Calculated properties

According to r²SCAN ΔSCF on r²SCAN+rVV10 geometries, a surface Ni atom (bonded to 4 Si, and to S of the adsorbate; 0.2 Å above the adsorbate-free surface's top heavy atom) beside intact adsorbed SO2 on NiSi(010) (clean surface, Pnma indexing, b = shortest axis) (adsorbate coverage of 0.89 per nm²) (remark: its lab check passed, but had no case like this; the thin slab distorts; the surface is metastable, as it has a lower form) has a Ni 2p3/2 relative binding energy (substrate line set to zero) of -0.57 eV, a Ni 2p3/2 CLS in the initial-state approximation, relative to the substrate peak of -0.49 eV and a relaxation contribution to the Ni 2p3/2 chemical shift with respect to the substrate peak of -0.08 eV.